{"formula": "AlCo4Sc3", "sg": "No. 47", "xc": "DFT-r2SCAN", "principal EFG component V_zz at the Al site [×10²¹ V/m²]": 1.42, "(V_xx − V_yy)/V_zz at the Al site": 0.51, "abs(C_Q) for Al [MHz]": 5.03, "highest ν_NQR(Al) [MHz]": 1.44}
{"formula": "GaPdSc2", "sg": "No. 123", "xc": "DFT-r2SCAN", "volume per atom [Å3/atom]": 18}
{"formula": "ClMgS2Sb", "sg": "No. 12", "xc": "r2SCAN+rVV10", "bulk elastic modulus [GPa]": 40}
{"formula": "LaNiAl5", "sg": "P4/mmm", "xc": "DFT-r2SCAN", "principal EFG component V_zz at the La site [×10²¹ V/m²]": 3.64, "(V_xx − V_yy)/V_zz at the La site": 0.00, "abs(C_Q) for La [MHz]": 18.1, "highest ν_NQR(La) [MHz]": 3.89, "principal EFG component V_zz at the Ni site [×10²¹ V/m²]": -1.51, "(V_xx − V_yy)/V_zz at the Ni site": 0.00}
{"formula": "MnS5Sr2U", "sg": "No. 36", "xc": "DFT-r2SCAN", "nearest-neighbour bond length d(Mn–S) [Å]": 2.32, "nearest-neighbour bond length d(U–S) [Å]": 2.64, "nearest-neighbour bond length d(Sr–S) [Å]": 2.97}
{"formula": "BaGdNbO6Sr", "sg": "No. 2", "xc": "r2SCAN shifted to the HSE06 gap", "RI at 589 nm (vibration direction 32° from b)": 2.08, "RI at 589 nm (11° from the c axis)": 2.08, "principal refractive index at 589 nm (30° from a)": 2.10}
{"formula": "Ce2CuS5Sc", "sg": "No. 36", "xc": "DFT-r2SCAN", "electron effective mass along the a axis [m0]": 0.98, "electron m* (∥ c) [m0]": 1.3, "effective electron mass in the b direction [m0]": 2.1}
{"formula": "Li4O6SbTl", "sg": "No. 5", "xc": "DFT-r2SCAN", "mean Bader effective charge Q_B of Li [e]": 0.91, "mean Bader effective charge Q_B of Tl [e]": 1.56, "mean Bader effective charge Q_B of Sb [e]": 2.97, "mean Bader effective charge Q_B of O [e]": -1.36}
{"formula": "BaNaO7ScSi2", "sg": "No. 11", "xc": "r2SCAN shifted to the HSE06 gap", "principal refractive index at 589 nm (31° from a)": 1.72, "RI at 589 nm (50° from the c axis)": 1.73, "refractive index for 589 nm light polarised parallel to the b-axis": 1.74}
{"formula": "AlF6Li2Na", "sg": "No. 146", "xc": "DFT-r2SCAN", "E_hull [meV/atom]": 25, "cohesive energy [eV per atom]": 4.75, "volumetric mass density [g/cm³]": 2.89}
{"formula": "Ba2O4Pt", "sg": "No. 142", "xc": "DFT-r2SCAN", "modulus of rigidity [GPa]": 33.1, "tensile modulus [GPa]": 90.6, "Poisson ratio": 0.37, "volumetric mass density [g/cm³]": 8.06, "modulus of hydrostatic compression [GPa]": 116, "universal anisotropy index A^U": 4.1}
{"formula": "Cr4MnSe8Zn", "sg": "No. 216", "xc": "DFT-r2SCAN", "mean Bader atomic volume of zinc [Å3]": 15.2, "mean Bader atomic volume of manganese [Å3]": 15.1, "mean Bader atomic volume of chromium [Å3]": 10.8, "mean Bader atomic volume of selenium [Å3]": 28.0}
{"formula": "Fr3O4Pt", "sg": "No. 139", "xc": "r2SCAN shifted to the HSE06 gap", "calculated blueshift of the absorption onset from the bandgap [eV]": 0.07, "absorption threshold for vertical transitions at α = 10 μm⁻¹ [eV]": 2.31, "direct optical absorption coefficient α at λ = 589 nm [per μm]": 2.3, "ideal solar cell efficiency for a 0.5 μm thick absorber with direct absorption only [%]": 18.8}
{"formula": "CuLa2O6Pd", "sg": "No. 14", "xc": "r2SCAN+U", "Néel temperature T_N [K]": 29, "mean-field ordering temperature [K]": 44, "Weiss temperature [K]": -32, "energy width of the spin-wave spectrum [meV]": 25, "maximum spin-wave velocity [km s⁻¹]": 16, "lowest magnon velocity [km s⁻¹]": 4.9}
{"formula": "KO7SbZn4", "sg": "No. 186", "xc": "DFT-r2SCAN", "3p-projected electron count per K site in the occupied bands": 6.0, "barycentre of the filled part of the K 3p band referenced to the valence band edge E_v [eV]": -11.94, "3d-projected electron count per Zn site in the occupied bands": 9.9, "barycentre of the filled part of the Zn 3d band referenced to the valence band edge E_v [eV]": -4.38, "5s-projected electron count per Sb site in the occupied bands": 0.7, "barycentre of the filled part of the Sb 5s band referenced to the valence band edge E_v [eV]": -8.32}
{"formula": "CaInSc", "sg": "No. 194", "xc": "DFT-r2SCAN", "L* value": 79, "CIELAB a*": -4, "CIE 1976 b* coordinate": 16, "chroma (C*_ab)": 16}
{"formula": "Bi3Br2LiO4", "sg": "No. 38", "xc": "DFT-r2SCAN", "mean Bader effective charge Q_B of Li [e]": 0.92, "mean Bader effective charge Q_B of Bi [e]": 1.87, "mean Bader effective charge Q_B of O [e]": -1.27, "mean Bader effective charge Q_B of Br [e]": -0.72}
{"formula": "EuNi5P3", "sg": "No. 63", "xc": "DFT-r2SCAN", "elastic stiffness C44 [GPa]": 58.0, "elastic stiffness C55 [GPa]": 88.3, "elastic stiffness C66 [GPa]": 74.2}
{"formula": "NbPt2V", "sg": "No. 123", "xc": "DFT-r2SCAN", "reflectivity at 450 nm [%]": 55, "reflectivity at 550 nm [%]": 63, "reflectivity at 633 nm [%]": 64, "reflectivity at 650 nm [%]": 64}
{"formula": "C6LaY2", "sg": "No. 12", "xc": "DFT-r2SCAN", "ΔH_f [eV per atom]": -0.3}
{"formula": "TiPd2Cu", "sg": "Pmmn", "xc": "DFT-r2SCAN", "400–700 nm absorption cross section per volume of a sphere in water in the small-particle limit [μm²/μm³]": 11, "700–1350 nm absorption cross section per volume of a sphere in water in the small-particle limit [μm²/μm³]": 4.1}
{"formula": "C7H7BO3", "sg": "C2/c", "xc": "r2SCAN+rVV10", "2p-projected electron count per C site in the occupied bands": 2.8, "barycentre of the filled part of the C 2p band referenced to the valence band edge E_v [eV]": -4.16, "1s-projected electron count per H site in the occupied bands": 0.6, "barycentre of the filled part of the H 1s band referenced to the valence band edge E_v [eV]": -5.58, "2p-projected electron count per B site in the occupied bands": 1.3, "barycentre of the filled part of the B 2p band referenced to the valence band edge E_v [eV]": -4.48}
{"formula": "Au5Ca2Ge2", "sg": "No. 123", "xc": "DFT-r2SCAN", "D(E_F) with spin-orbit interaction [per eV per atom]": 0.25}
{"formula": "Cl6ReTl", "sg": "No. 15", "xc": "r2SCAN+rVV10", "nearest-neighbour bond length d(Re–Cl) [Å]": 2.31, "nearest-neighbour bond length d(Tl–Cl) [Å]": 3.11}